Computed values

When barite-type BaBeF4 is calculated with DFT (r2SCAN), the shear modulus is 19.0 GPa, the Young's modulus is 51.5 GPa, the Poisson ratio is 0.36, the density is 4.49 g/cm³, the hydrostatic bulk modulus is 60.1 GPa and the universal anisotropy index is 3.3. When FePd12In3 (P4/mmm) is calculated with DFT (r2SCAN), the nearest neighbours (Fe–Pd) is 2.70 Å, the nearest neighbours (Pd–Pd) is 2.70 Å and the nearest neighbours (Pd–In) is 2.81 Å. We ran DFT (r2SCAN) on trigonal Rb2LiCoH6 (P-3m1) and found that its electrons per atom (filled shells, Rb 4p) is 6.0, its band centre from the valence band top (filled shells, Rb 4p) is -10.81 eV, its electrons per atom (filled shells, Co 3d) is 8.0, its band centre from the valence band top (filled shells, Co 3d) is -0.65 eV, its electrons per atom (filled shells, H 1s) is 1.4 and its band centre from the valence band top (filled shells, H 1s) is -2.51 eV. We ran DFT (r2SCAN) on orthorhombic Sc3Ag4Al4 (Immm) and found that its absorption of a small sphere in water (400 to 700 nm) is 21 μm²/μm³ and its absorption of a small sphere in water (700 to 1350 nm) is 5.8 μm²/μm³.